Computed values

- bare RuAl(110), C atom (bonded to 3 H and N; one of 6 alike) of intact adsorbed SiH(NMe2)3, coverage 1.00 per nm²: PBEsol ΔSCF on r2SCAN+rVV10 geometries (remark: not checked against measurements; at best metastable, as a reacted form is lower; the hole is probably overscreened in this small cell) chemical shift ΔE_b of the C 1s core level, vacuum-referenced by adding the adsorbate-free surface's work function, relative to C bound to 3 H and N in an isolated HSi(NMe2)3 molecule -0.44 eV
- water-solvated [B(C3H3O4)(OH)2(H2O)] complex, tetrahedral, singlet, ligand bound by 1 carboxyl O, protonated at carboxyl O; ligand, in any protonation state: malonate: ωB97M-V/SMD//B3LYP-D4 with 12 explicit outer waters total IAO charge on the outer water molecules 0.06 e
- gas-phase dissociative ionization e⁻ + BMe2Et → BMe2 + C2H5⁺ + 2 e⁻: ωB97M-V//ωB97X-D3(BJ) (remark: not checked against measurements) thermodynamic energy threshold E_thr at 0 K 12.31 eV
- the reaction H2O* → OH* + H* on Si-terminated PtSi(011) (axes b < a < c): harmonic transition-state theory on r2SCAN+rVV10//rev-vdW-DF2 (remark: the same calculation in rev-vdW-DF2 missed its lab check on barriers) log10 k_f(200 °C) in s⁻¹ 10.3, log10 k_f(300 °C) in s⁻¹ 10.6, log10 k_f(400 °C) in s⁻¹ 10.8, log10 of the reverse rate coefficient in s⁻¹ per surface site at 300 °C, for unit coverages of the reacting species -5.8, log10 of the reaction probability per gas-surface collision at 300 °C 0.0
- aqueous conversion of [NiCl3(OH)(H2O)2]²⁻ (octahedral, triplet) to [NiCl3(OH)(H2O)]²⁻ (trigonal bipyramidal, triplet), H₂O(l) used to balance the equation: ωB97M-V/SMD//B3LYP-D4 with 12 explicit outer waters and a learned potential's vibrations (remark: not checked against measurements; unsure by about 10 kJ/mol; a species may have a lower form) standard ΔG at 25 °C 10.0 kJ/mol
- dimolybdenum nitride (I4_1/amd, no. 141), random substitution of nitrogen by oxygen, N-site fraction 36%, overall site fraction 12.0/100: r2SCAN on PBEsol geometries (remark: the perfect host distorts too; even the perfect host changes shape in PBEsol, so it may not keep this structure; a cell changed shape, which a film might not allow) approximate percentage of the projected density of states at E_F on Mo atoms 95 %, approximate percentage of the projected density of states at E_F on N atoms 3 %, approximate percentage of the projected density of states at E_F on O atoms 2 %
- zinc-blende BP (F-43m), Zr on B's site, charge +1, Zr relaxed off the site, no free-carrier scattering, 1e20 defects/cm³: r2SCAN + T-matrix and Boltzmann transport (remark: this method missed its lab check on dopants that give free carriers) lattice thermal conductivity suppression (1 − κ_L/κ_L,0) at 300 K 74 %, additional thermal resistivity at 300 K 6.1 m K/kW
- the gas-phase dissociation ClNO → NCl + O: r2SCAN-D4//ωB97X-D3(BJ) (remark: not checked against measurements) BDE(0 K) 5.35 eV
- Ba-substituted Pbca HfO2 (antipolar orthorhombic), Ba/(all cations) = 3.12%, compensating O vacancy site fraction = 1.56%, polar-phase (001) in-plane lattice, ε_∥ = -1%, this phase in its lowest-energy epitaxial orientation, single quasirandom Hf31BaO63 supercell: r2SCAN+rVV10 (remark: not checked against measurements) smallest of the three pseudocubic lattice parameters 4.969 Å, intermediate axis length of the pseudocubic unit cell 5.103 Å, long-axis lattice parameter of the pseudocubic cell 5.200 Å
- 4H-carborundum, tin replacing carbon, 4H phase, 1×10²⁰ cm⁻³ defects on C h sites, charge state +2, without free-carrier scattering: PBEsol (partly with r2SCAN force constants) + T-matrix and Boltzmann transport (remark: the same calculation in r2SCAN missed its lab check on dopants that give free carriers; the defect's scattering is probably a little low; rough, as its electronic state depends on the k-points; the force constants are rough; sensitive to a small gap between the defect's levels) average inverse relaxation time for phonon-defect scattering at 2 THz 9.7 ns⁻¹, average inverse relaxation time for phonon-defect scattering at 3 THz 330 ns⁻¹, average inverse relaxation time for phonon-defect scattering at 4 THz 170 ns⁻¹, average inverse relaxation time for phonon-defect scattering at 6 THz 200 ns⁻¹, average inverse relaxation time for phonon-defect scattering at 8 THz 180 ns⁻¹, average inverse relaxation time for phonon-defect scattering at 12 THz 140 ns⁻¹
- amorphous gallium-zinc oxide (5:1 Ga:Zn), O atom (of those within 4 Å) whose 1s level changes most at an O vacancy (charge +2): LAK ΔSCF on r2SCAN geometries (remark: not checked against measurements; a learned potential made the glass; without the cell's charged background, about 0.2 eV higher per unit of positive charge; some sites include a lasting rearrangement of the glass) mean O 1s core-level binding-energy shift over 7 sites (relative to the O mean in the defect-free film) 0.66 eV, O 1s BE shift vs. the defect-free film's O mean (lowest of 7 sites) -0.23 eV, O 1s chemical shift with respect to the average O 1s binding energy in the defect-free film, highest of 7 sites 1.68 eV
- hafnium zirconate (Pc, no. 7), oxygen monovacancy neighboring aluminum replacing hafnium, chemically ordered alloy, most stable configuration at every charge state: r²SCAN (remark: not checked against measurements) E(-/0) - E_VBM 3.55 eV, dε(0/-1)/dP, referenced to the VBM 7 meV/GPa, pressure dependence of the (0/-1) level depth below E_C, d(E_C − E_T)/dP 6 meV/GPa
- gas-phase reaction Si(CH3)3(NHSi(CH3)3) + Si(OH)3(Si(OH)3) → Si(CH3)3(Si(OH)3) + Si(CH3)3(NHSi(OH)3), second reactant: a molecular model of an oxygen vacancy, which is an Si-Si bond; surface modeled: silica: PBE0-D3(BJ)//ωB97X-D3(BJ) (remark: not checked against measurements) activation enthalpy at 298 K relative to the separated reactants on the singlet surface 105.3 kJ/mol
- the gas-phase reaction ZnCl(NHtBu) → ZnCl(NH2) + Me2C=CH2: transition-state theory on PBE0-D3(BJ) (remark: not checked against measurements) log10 of the high-pressure-limit unimolecular rate constant k∞ in s⁻¹ at 200 °C -16.1, log10 of the high-pressure-limit unimolecular rate constant k∞ in s⁻¹ at 300 °C -11.0, log10 of the high-pressure-limit unimolecular rate constant k∞ in s⁻¹ at 400 °C -7.4
- gaseous AlH(NEtMe)⁻, singlet, anion of: (ethylmethylamido)hydridoaluminium: ωB97X-D3(BJ) Al(center)–H(ligand) distance 1.704 Å, Al-N internuclear distance 1.869 Å, H-Al-N bond angle 96 °
- ligand-exchange pathway from BCl3 + AlI3 to BCl2I + AlClI2 in the gas phase: transition-state theory with Eckart tunneling on ωB97M-V//ωB97X-D3(BJ) (remark: not checked against measurements; overstated, as the saddle lies below the reactants) base-10 logarithm of the high-pressure-limit probability of reaction per collision at 100 °C -4.6, base-10 logarithm of the high-pressure-limit probability of reaction per collision at 200 °C -4.8, base-10 logarithm of the high-pressure-limit probability of reaction per collision at 300 °C -4.9, base-10 logarithm of the high-pressure-limit probability of reaction per collision at 400 °C -4.9